Simulation summary

Calculations on Zr2CaTeO8 (space group Cmmm) with HSE06 yield a formation enthalpy of -2.65 eV/atom.
With GGA-PBEsol, we obtain for Sc3In3Al2N8 (space group P2/m) a formation enthalpy of -0.93 eV/atom.
With OFR2, we obtain for CuCoWTi (space group Pmmm) a formation enthalpy of 0.05 eV/atom.
With BLYP, we obtain for Au2Ti2C (space group R-3m) (remark: doubtful: it includes the strain energy of another functional's geometry) a formation enthalpy of -0.63 eV/atom.
With PET-OMat-S (machine-learned potential), we obtain for Cr7Mn (space group I4/mmm) a formation enthalpy of 0.01 eV/atom.
Calculations on Cs3FrI4 (space group Cmmm) with r2SCAN+D3(BJ)-ATM yield a formation enthalpy of -1.94 eV/atom.
Calculations on GaVO4 (gallium vanadate) (space group C2/m) with r2SCAN+D3(BJ) yield a formation enthalpy of -2.31 eV/atom.
With HSE06, we obtain for RuLaRa2O6 (space group Fm-3m) (remark: not the ground state) a formation enthalpy of -2.40 eV/atom.
With GGA-PBEsol, we obtain for AlCsC2O6 (space group R-3) a formation enthalpy of -2.01 eV/atom.
Calculations on SnGa2Al2As2Se (space group C2) with TM yield a formation enthalpy of -0.24 eV/atom.
With GGA-PBEsol, we obtain for YAu4Sn (space group P6/mmm) a formation enthalpy of -0.47 eV/atom.
With PET-OMAD-S (machine-learned potential), we obtain for SrCd5 (space group P6/mmm) a formation enthalpy of -0.20 eV/atom.
Calculations on Pb2HgZnO6 (space group R3) with TM yield a formation enthalpy of -0.94 eV/atom.
With vdW-DF-C09, we obtain for LuAlO3 (LuAP) (space group P2_1/m) (remark: doubtful: it includes the strain energy of another functional's geometry) a formation enthalpy of -3.44 eV/atom.
With vdW-DF-cx, we obtain for ZnMg4S4Te (space group I-4) (remark: doubtful: it includes the strain energy of another functional's geometry) a formation enthalpy of -1.23 eV/atom.
With r²SCAN, we obtain for ZrHf2S6 (space group Cm) a formation enthalpy of -1.77 eV/atom.
Calculations on Zr6Mo2TiN3 (space group C2/m) with N12 yield a formation enthalpy of -0.78 eV/atom.
With WC, we obtain for SnGeSi8 (space group Cm) (remark: doubtful: it includes the strain energy of another functional's geometry) a formation enthalpy of 0.05 eV/atom.
Calculations on GaSrN (space group P4/nmm) with MACE-MPA-0 (machine-learned potential) yield a formation enthalpy of -0.62 eV/atom.
Calculations on Co2CaAs2 (space group P-3m1) with LDA yield a formation enthalpy of -0.55 eV/atom.
With PET-MAD-S 1.6 (machine-learned potential), we obtain for La4ZnIn (space group P4/mmm) a formation enthalpy of -0.30 eV/atom.
Calculations on CuAuYSi2 (space group I-4m2) with HSE06 yield a formation enthalpy of -0.64 eV/atom.
With HSE06, we obtain for IrNiGeSi (space group Pmn21) (remark: doubtful: it includes the strain energy of another functional's geometry) a formation enthalpy of -0.59 eV/atom.
Calculations on SrAuO2 (space group C2/m) with GGA-PBEsol yield a formation enthalpy of -1.60 eV/atom.